{"formula": "monoclinic ScInW₂N₆", "sg": "Pm, no. 6", "case": "under biaxial strain of -3% in the (100) plane", "xc": "vdW-DF3-opt2", "energy relative to the unstrained cell [meV/atom]": 16.75, "mean in-plane stress, positive in tension [GPa]": -6.043}
{"formula": "rhombohedral In₃GaSe₂S₂", "sg": "R3m, no. 160", "case": "(0001) in-plane biaxial strain of +2%, no out-of-plane cell relaxation", "xc": "rVV10", "energy relative to the unstrained cell [meV/atom]": 6.170, "mean in-plane stress, positive in tension [GPa]": 1.710}